Calculated properties

r2SCAN+rVV10 predicts that a gain peak (mostly the antisymmetric deformation of CH3 bonded to Si) in the infrared difference spectrum (after less before, reacting groups only, field normal to the surface, 20 cm-1 line width) of the step SiMe3(NMe2) → SiMe3* + NMe2* on Ru(0001), with a quarter layer of O in hcp hollows (2×2) (1.0 nm² cell) (remark: not checked against measurements; the product may have lower forms) has a per-cell gain in infrared absorption intensity, given as that of one equally tall line of 5.5 km/mol.

RPBE at r2SCAN's lattice predicts that an O substitutional next to a Sn substitutional in cubic diamond (carbon) (charge -2, C1 but nearly Cs symmetry) has an O–C bond length at the defect of 1.273 angstrom.

ωB97M-V/C-PCM//B3LYP-D4 with no outer waters and a literature proton hydration energy gives the aqueous equilibrium [Ca(C2H4NO2)(H2O)5]⁺ + H2O ⇌ [Ca(C2H4NO2)(OH)(H2O)5] + H⁺ (ligand, in any protonation state: glycinate) (remark: the same calculation in ωB97M-V/SMD missed its lab check) a pK_a at 25 °C of 15.8.

PBE0-D3(BJ)/SMD//B3LYP-D4 predicts that wet-chemical scission of the titanium silicate model compound Ti(OH)3–OSi(OH)3 at its Ti–O linkage by HF combined with H3O⁺ in aqueous medium (3 further explicit waters, etchant at 1 mol/L, its parts already together, a path on which the metal first binds the new group) (remark: this method missed its lab check; a structure keeps a stray imaginary mode; includes the metal's uptake of water; the metal may hold too few waters; forms with a further bridge, which can be much lower, were left out) has a G_rel of the 2nd TS (H transfer, 25 °C, reference: reactants at infinite separation) of -26.4 kJ/mol.

r2SCAN ΔSCF on r2SCAN+rVV10 geometries predicts that an O atom (in C4H13N2OSn; bonded to H and Sn, and to Hf of the surface) of the adsorbed product of the step O-Sn(NMe2)3* + H2O → O-Sn(NMe2)2(OH)* + HNMe2 (earlier: Sn(NMe2)4 binds at O-H and loses NMe2 as HNMe2) on hydroxylated m-HfO2(-111) with terminal and bridging OH coverages of 2.3 and 2.3 nm⁻² (coverage 0.76 per nm²) (remark: not checked against measurements; the product may have lower forms) has a XPS chemical shift of O 1s vs. O bonded to 2 H in H2O(g) of -2.48 eV, an O 1s XPS shift due to initial-state effects, relative to O with 2 bonded H neighbors in H2O vapor of 0.84 eV and a final-state effect on the O 1s core-electron binding energy shift from O bonded to 2 H in gaseous H2O of -3.32 eV.

RPBE//r2SCAN+rVV10 predicts that the reaction O-Ta(NMe2)4* + N2H4 → O-Ta(NMe2)3(NHNH2)* + HNMe2 (co-reactant's ligand exchange; following O-H* + Ta(NMe2)5 → O-Ta(NMe2)4* + HNMe2; the grafted Ta is bonded to one O of the surface) on α-cristobalite SiO2(101) with a single-silanol density of 4.9 nm⁻² (1.63 nm² cell) (remark: r2SCAN+rVV10 missed its lab check on barriers; a barrierless path may exist; a higher saddle may lie on the way; the saddle covers only a later part of the step; the saddle covers only part of the step) has a reverse barrier height measured from the adsorbed product state of 0.07 eV.

HSE06 on r2SCAN geometries gives indium interstitial in amorphous LaAlO3 (charge +3, mean over cells) (remark: not checked against measurements; a learned potential made the glass; a lower path may be missing) an energy barrier to migrate 10 Å from the most stable site of 3.38 eV.

r2SCAN on r2SCAN+rVV10 geometries gives a surface Al atom (bonded to 3 N, and to F of the adsorbate; 0.1 Å above the adsorbate-free surface's top heavy atom) beside reacted hexafluoroacetylacetone (enol) (split into C5H2F5O2 (on Al and N) and F (on Al)) on bare AlN(10-10) surface (coverage 1.08 per nm²) (remark: other products may be lower) a Bader atomic charge q(Al) in the electronic ground state of 2.43 e and a Bader atomic charge q(Al) in the core-hole final state, hole charge counted of 2.78 e.

HSE06 on r2SCAN+rVV10 geometries predicts that (Zn, Ti) co-doped layered hexagonal AlN with 16.7% Zn and 16.7% Ti on the cation sites, layers held flat (clamped to the wurtzite phase's (0001) plane at -2% biaxial strain, one quasi-random Al32Zn8Ti8N48 cell) (remark: this method missed its lab check) has a computed energy band gap (counting any defect levels) of 1.8 eV.

HISS predicts that a regular Si-Si bond with added 2 H near the interface of Si4O5N2 on Si(001) (0.1 Å into the amorphous Si4O5N2 from interface 2) (remark: one site in one model; a metastable level in HSE06; the passivant doesn't stay bonded at the defect; the defect moves or rebonds away from this site; includes a wider rearrangement of the stack; the same calculation in HSE06 missed its lab check) has a thermodynamic transition level ε(+2/+1) relative to the Si valence band maximum of 0.63 eV.

HISS predicts that interstitial H near the interface of pseudomorphic Al0.5Ga0.5N on GaN(0001) (5.1 Å into the GaN from interface 2, the N face, (000-1), of GaN against Al0.5Ga0.5N, bonded to 1 N at charge +1, bonded to 3 Ga at charge -1) (remark: one site in one model; a metastable level in HSE06; the same calculation in HSE06 missed its lab check) has a trap energy ET − EV for the 0/-1 transition, with respect to the GaN valence band of 2.41 eV.

r2SCAN+rVV10 predicts that the short-circuited Au/PbZr0.5Ti0.5O3/Au heterostructure (tetragonal P4mm film, all layers (001)-oriented) (17 cation planes thick, ending in PbO, ordered alloy, fcc Au strained to fit the film, abrupt single-domain model) (remark: this method missed its lab check; includes any change in the interface's bonding) has a change in electron barrier height on polarisation reversal (pointing away from the electrode minus towards it) of 1.17 eV and an effective screening length of the electrodes of 0.071 angstrom.